Simulation summary

Crystal	Case	Functional	Remark	Average a-axis polar displacement of barium atoms [Å]	Average polar displacement of Ba along b [Å]	Average polar shift of Ba in the c direction [Å]
B1 BaO with 1 substitutional Ca on the Ba sublattice per 16-formula-unit supercell	stress-free R3m crystal, a ≤ b ≤ c along the pseudocubic cell edges	PBEsol	not checked against measurements; includes local shifts around the defects	0.048	0.048	0.048